- MgO₂Sn [P4mm], under 2 GPa pressure: PBE+D3(BJ) volume 15.8 Å³/atom